DFT results

When the aqueous cleavage of the Si-O bond of Si(CH3)2F-OSiH3 (a cluster model of a low-k organosilicate) by HF2⁻ (3 further explicit waters, etchant at 1 mol/L, associative path) is calculated with ωB97M-V/C-PCM//B3LYP-D4 (remark: this method missed its lab check), the Gibbs free energy of the reactant complex relative to the separated reactants at 25 °C is 38.6 kJ/mol, the ΔG‡(TS1) vs. separated reactants (Si–F formation, 25 °C) is 52.8 kJ/mol, the Gibbs free energy of the intermediate (adduct) relative to the separated reactants at 25 °C is 50.1 kJ/mol, the G(TS2) − G(separated reactants) for Si–O bond breaking with H transfer at 25 °C is 66.3 kJ/mol and the product-complex free energy at 25 °C, referenced to the free reactants is 43.2 kJ/mol.

When the Co interstitial in 4H-SiC (4H polytype, charge 0, spin 1/2, about Cs symmetry, nucleus: C with 4 Si at 1.84 to 1.97 Å and 1 Co at 2.03 Å, 2.03 Å from the atom with the most spin) is calculated with r²SCAN on HSE06 geometries (remark: this charge is never the stable one), the Voronoi spin population of the atom is 0.023 electrons.

We ran r²SCAN+rVV10 on one Cs atom on free-standing graphene with a six-atom hole (one ring) whose 6 rim atoms each carry one F (remark: this method missed its lab check) and found that its maximum binding energy over all sites, relative to the free atom (positive = bound) is 1.99 eV, its energy of the transition state for crossing the sheet, with the free atom as zero is 1.53 eV, its energy at the most stable site relative to bulk Cs is -1.21 eV, its ΔE_TS for passing through the sheet (ref. bulk Cs) is 2.31 eV, its energy at the most stable site relative to an adatom on the pristine sheet is -0.25 eV and its relative energy of the pass-through transition state (zero: adatom on pristine sheet) is 3.28 eV.

We ran transition-state theory on optB88-vdW//r²SCAN+rVV10 on MoCl5 adsorbed on a full inhibitor layer of 1,2,4-triazole (bound by triazole + NH2* → C2H2N3* + NH3; 3.4 per nm²), less one molecule per cell, on non-crystalline Si3N4 with 4.3 surface NH2 and 4.3 surface NH per square nanometer (supercell area of 1.16 nm²) (remark: not checked against measurements; one patch of a glass that a learned potential made; the slab has a lower form; with estimated vibrations) and found that its Arrhenius activation energy E_a,des for desorption of the intact molecule, T = 400 °C is 1.64 eV, its lg(k_des/s⁻¹), molecular desorption, T = 250 °C is 2.4, its lg(k_des/s⁻¹), molecular desorption, T = 400 °C is 5.9 and its lg(k_des/s⁻¹), molecular desorption, T = 550 °C is 8.1.

We ran RPBE on 4-atom tantalum cluster on the (110) surface of tungsten (before reaction with the surface) (remark: the same calculation in r2SCAN+rVV10 missed its lab check) and found that its energy of the heaped or upright form less the flat-lying form is 2.66 eV.

We ran B2GP-PLYP-D3(BJ)//ωB97X-D3(BJ) on gaseous SiH3(Me-amd) (name: (N,N'-dimethylacetamidinato)silane) (remark: not checked against measurements) and found that its vertical ionization energy is 8.24 eV and its first adiabatic ionization energy (cation relaxes to a rearranged structure) is 7.19 eV.

When a free-standing (001) film of 4 cation layers cut from polar orthorhombic (Pca21) ZrO2 (polar axis c, with 2 H2O taken up on each face and 1 × (H⁺ taken off on the positive face and H⁺ added on the negative face) per 27 Å² cell) is calculated with r²SCAN+rVV10 (remark: not checked against measurements), the surface excess stress parallel to the cell edge of length 5.06 Å (positive values indicate tension) is 0.12 N/m, the surface stress σ_s perpendicular to the 5.06 Å cell vector (negative if compressive) is -1.13 N/m and the surface shear stress magnitude along the 5.06 Å cell vector is 1.01 N/m.

We ran ωB97M-V//ωB97X-D3(BJ) on gaseous Ru(acac) (name: (acetylacetonato)ruthenium) (remark: a ground state's spin is unsure) and found that its electronic energy difference E(quartet) − E(doublet) is 0.14 eV.

When an Al-for-Ta substitution in Ta2N [P-31m] is calculated with r2SCAN, the Bader charge on Al is 1.43 e, the μ(Al) is 0.0 μB, the relaxation volume is -2.1 Å3 and the shortest aluminum-nitrogen distance is 2.17 angstrom.

We ran BEEF-vdW on rev-vdW-DF2 geometries on an ordered monolayer of the thiol C12H26S (R-SH → RS* + ½ H2, R = dodecyl) on bare Ir(111) (4.49 molecules per nm², 2 per cell) (remark: not checked against measurements) and found that its work function of the bare surface is 5.72 eV.

When the reaction Ti-O + HF → Ti-F + H-O of one molecule with one Ti-O bond in amorphous TiO2 (mean over 3 typical bonds) is calculated with r²SCAN on r²SCAN+rVV10 geometries (remark: the same calculation in r2SCAN+rVV10 missed its lab check on reaction energies; a learned potential made the glass; the search is unsure in glasses with a metal; many such bonds gave no path; at some sites the attacked bond doesn't fully break), the reaction energy ΔE referenced to the isolated molecule and the bare glass, negative if favorable is 0.14 eV.

We ran HSE06 + Boltzmann transport with a constant mean free path on LiAu3Sn4 [P63mc] (r2SCAN-optimized geometry) (remark: the same calculation in r2SCAN missed its lab check; so anisotropic that a polycrystal's value can lie far from the mean) and found that its ordinary low-field Hall coefficient R_H for B ∥ a at 295 K (negative for electrons) is 0.559 ×10⁻¹⁰ m³/C, its weak-field ordinary Hall constant at 295 K for a c-axis field (positive if hole-like) is 6.34 ×10⁻¹⁰ m³/C and its direction-averaged ordinary low-field Hall coefficient R_H at 295 K (negative for electrons) is 2.49 ×10⁻¹⁰ m³/C.

When a hafnium–oxygen divacancy in o-HfO2 [Pca21] (charge -1, spin 1/2, on the O site with 3 Hf at a mean 2.10 Å, about C1 symmetry, nucleus: Hf with 7 O at 2.06 to 2.25 Å, 3.79 Å from the atom with the most spin) is calculated with PBEsol on HSE06 geometries (remark: this charge is never the stable one; the electron may be partly the host's own; the isotropic part lacks core polarization), the isotropic hyperfine coupling constant of ¹⁷⁷Hf is -7.57 MHz and the ¹⁷⁷Hf dipolar HFC A_dip (A∥ = A_iso + 2A_dip) is 1.30 MHz.

We ran detailed balance with unit sticking on rev-vdW-DF2 on NH3 on Cu(111) (remark: this method missed its lab check on binding energies) and found that its log10 of the desorption rate constant in s⁻¹ at 200 °C is 8.7, its log10 of the desorption rate constant in s⁻¹ at 300 °C is 9.7 and its log10 of the desorption rate constant in s⁻¹ at 400 °C is 10.4.

When the second intermediate in the aqueous cleavage of the Si-As bond of Si(OH)3-AsH2 (a cluster model of arsenic-doped silicon) by OH⁻ (3 further explicit waters, etchant at 1 mol/L, associative path; at this point: with the bond broken and a new group on the center) is calculated with B3LYP-D4/C-PCM, the silicon–arsenic separation along the bond to the leaving group is 3.975 angstrom.

We ran r²SCAN+rVV10 on siloxane-bridged α-quartz SiO2(0001) with 7.0 HF/nm² adsorbed on the bare surface (cell area 1.44 nm²) (remark: a rebuilt layer, which a real surface needn't reach; from a provisional projection) and found that its average Si-O back-bond ICOHP before surface modification (bonds that stay intact, surface Si that receives 1 added F) is -9.15 eV and its final-state average ICOHP of the unbroken back bonds to O of surface Si atoms having 1 added F neighbors is -9.28 eV.